Calculated properties

formula & symmetry & system & method & result \\
\hline
sodium lithium vanadium oxide (NaLiV$_2$O$_6$) & C2/c, no. 15 & - & DFT (r2SCAN) & isotopically pure average lattice thermal conductivity at room temperature (r2SCAN, BTE) 2.57 W m⁻¹ K⁻¹; proportion of heat-carrying phonon scattering due to four-phonon interactions in an r2SCAN BTE calculation at room temperature 23 % \\
Cl$_4$Cs$_2$SeZr & Cmcm, no. 63 & - & hybrid DFT (HSE06) & theoretical band gap E$_g$ 2.13 eV \\
YNiRh2Si2 & Imma & - & r²SCAN+rVV10 & magnetic moment 0.00 Bohr magnetons per atom \\
As$_2$CNb$_3$ & P6$_3$/mmc, no. 194 & - & DFT (r2SCAN) & atomic volume 15.4 Å³/atom \\
magnesium palladium tin antimonide (Mg$_3$Pd$_3$SnSb$_2$) & P3m1, no. 156 & wavelength: 633, thickness: 10 & DFT (PBEsol) & minimum principal-axis plasma energy ħω_p,min 4.27 eV; optical transmission window width above the lowest-energy plasmon 0.00 eV; R(633 nm) 70 %; plasmonic figure of merit −ε′/ε″ at 633 nm 1.95; lightness in CIE L*a*b* colour space 60; a* value 48 \\
Ni4SiP7 & P1 & - & DFT (r2SCAN) & theoretical band gap E$_g$ 0.00 eV \\
BaPbSnO3 & P21/m & - & DFT (r2SCAN) & formation energy from the elements -1.72 eV per atom \\
potassium tungsten selenide (K$_2$WSe$_4$) & Pnma, no. 62 & - & an optimally tuned hybrid (PBE-based, with a spin-orbit correction) & offset of the lowest direct gap above the band gap, calculated with the optimally tuned hybrid 0.00 eV \\
dysprosium scandium sulfide (Dy$_2$Sc$_3$S$_6$) & C2/m, no. 12 & - & DFT (r2SCAN) & optical transmission window width above the lowest-energy plasmon 0.00 eV; hyperbolic bandwidth 0.00 eV; C* 30; lightness in CIE L*a*b* colour space 40; a* value 29; b* 3 \\
Zn2PCl & Pna21 & - & r²SCAN+rVV10 & theoretical band gap E$_g$ 2.50 eV \\
WMo2Te2O15 & P1 & - & hybrid DFT (HSE06) & formation energy from the elements -1.43 eV per atom \\
F$_9$Hg$_6$PTe$_4$ & P3m1, no. 156 & - & DFT (r2SCAN) & atomic volume 25.7 Å³/atom \\
KLiBeF4 & C2/c & - & r²SCAN+rVV10 & atomic volume 15.3 Å³/atom \\
NiIr$_7$ intermetallic & P$\bar{6}$m2, no. 187 & - & r²SCAN+rVV10, from the Fermi surface & direction-averaged plasma frequency 7.43 eV \\
Ag$_2$BaGeS$_4$ & I$\bar{4}$2m, no. 121 & - & r²SCAN+rVV10 & magnetic moment 0.00 Bohr magnetons per atom \\
beta-VO(PO4) & Pnma & - & DFT (r2SCAN) & theoretical density 3.23 g/cc; formation energy ΔE$_{cp}$ relative to the most competing phases -72 meV per atom; cohesion energy 5.61 eV per atom \\
B$_{14}$Ba$_6$O$_{27}$ & C2, no. 5 & - & DFT (r2SCAN) & formation energy from the elements -2.84 eV per atom \\
GdCo2B6 & Immm & - & DFT (r2SCAN) & formation energy ΔE$_{cp}$ relative to the most competing phases 43 meV per atom; density of states at the Fermi energy 0.28 per eV per atom \\
B$_3$BeP$_3$V$_5$ & P3m1, no. 156 & - & a learned potential, on a structure that the potential relaxed and DFT didn't & V$_{MLIP}$ (MLIP-relaxed geometry, not DFT-relaxed) 10.64 Å³/atom; MLFF formation energy E$_{form}$ of the MLFF-optimised structure without DFT re-optimisation -0.722 eV per atom; ML-potential decomposition energy (negative if stable, structure relaxed by the potential and not by DFT) 46 meV per atom \\
AsBrS & Ama2, no. 40 & - & r²SCAN+D4 & atomic volume 30.7 Å³/atom \\
LiSbO3 & R3c & - & DFT (r2SCAN) & m$_h$* along the heaviest direction 3.09 m0; VB1–VB2 splitting at the VBM 0.18 eV; minimum vertical separation between the two lowest conduction bands near the CBM 4.68 eV; minimum splitting between the top two valence bands near the VBM 0.00 eV \\
SiS2 & R3 & - & hybrid DFT (HSE06) & theoretical band gap E$_g$ 4.38 eV \\
Sr3OI3Cl & P21/m & - & r²SCAN+rVV10 & formation energy from the elements -2.30 eV per atom \\
MgNi$_3$In$_2$ intermetallic & P6/mmm, no. 191 & - & DFT (r2SCAN) & theoretical density 7.14 g/cc; formation energy ΔE$_{cp}$ relative to the most competing phases 45 meV per atom; cohesion energy 3.57 eV per atom; density of states at the Fermi energy 0.45 per eV per atom \\
lithium oxide (Li$_2$O) & P6$_3$mc, no. 186 & - & DFT (r2SCAN) & magnetic moment 0.00 Bohr magnetons per atom \\
tetragonal FLaO & P4/nmm, no. 129 & - & DFT (r2SCAN) & magnetic moment 0.00 Bohr magnetons per atom \\
CaCu4Al & Cmmm & - & DFT (r2SCAN) & atomic volume 15.4 Å³/atom \\
lithium vanadium oxide (Li$_2$VO$_3$) & Cmcm, no. 63 & - & r²SCAN+U & theoretical band gap E$_g$ 1.31 eV \\
NASICON-type As$_3$NaO$_{12}$Ti$_2$ & - & - & DFT (r2SCAN) & formation energy from the elements -2.09 eV per atom \\
vacancy-ordered double perovskite Cs2PdBr6 & Fm-3m & gap: HSE06, wavelength: 589, thickness: 500 & an independent-particle absorption spectrum (r²SCAN, shifted to HSE06's gap) & theoretical absorption onset relative to the band gap 0.53 eV; polarization anisotropy of the absorption onset 0.00 eV; linear absorption coefficient at a wavelength of 589 nm 0.13 per μm; theoretical maximum solar cell efficiency for a film 500 nm thick 13.9 % \\
BaBC3N3 & R-3c & gap: HSE06 & the Bethe-Salpeter equation (on r²SCAN's bands) & lowest singlet exciton binding energy from the Bethe–Salpeter equation 1.195 eV; E(first bright exciton) − E(S$_1$) 775 meV; total oscillator strength of the lowest bright exciton 2.11 per nm³; first bright exciton's oscillator strength in its most strongly absorbed polarisation 3.2 per nm³; ΔE$_{ST}$ 165.5 meV \\
Na$_2$O$_6$S$_2$ & P321, no. 150 & - & DFT (r2SCAN) & magnetic moment 0.00 Bohr magnetons per atom \\